r²SCAN run on HfFeAl4 [Pmma] finished: principal EFG component Vzz at the Hf site = 15.5 ×10²¹ V/m², Hf quadrupolar asymmetry parameter ηQ = 0.91, absolute value of eQV_zz/h at the hafnium nucleus = 1262 MHz, frequency of the uppermost Hf NQR line = 246 MHz, principal EFG component Vzz at the Fe site = -3.54 ×10²¹ V/m², Fe quadrupolar asymmetry parameter ηQ = 0.07
r²SCAN run on Li2GeSiSe4 [Pmn2_1] finished: hole mass along the a-axis = 0.14 m_e, hole effective mass along b = 1.4 m_e, c-axis hole mass mh,c = 6.4 m_e
r²SCAN+U run on Ca3Ni2O7 [Cmc2_1] finished: DOS(EF) = 0.14 per eV per atom
r²SCAN run on ZrFe4Ni [F-43m] finished: magnetisation μ0M = 1.40 T, degree of spin polarisation at the Fermi energy = -78 %
r²SCAN run on YRhIr2B2 [Cmmm] finished: volume per atom = 13 Å3/atom
r²SCAN run on Sc8Se [P-62m] finished: ⟨q_Bader⟩(Se) = -1.67 e
r²SCAN run on TaFeNiRh [Pmmm] finished: volume-specific absorption cross-section σ_abs/V of a small sphere in H₂O (400–700 nm) = 7.4 μm²/μm³, volume-specific absorption cross-section σ_abs/V of a small sphere in H₂O (700–1350 nm) = 2.7 μm²/μm³
r²SCAN run on AgTeO4 [Pca2_1] finished: K0 = 104 GPa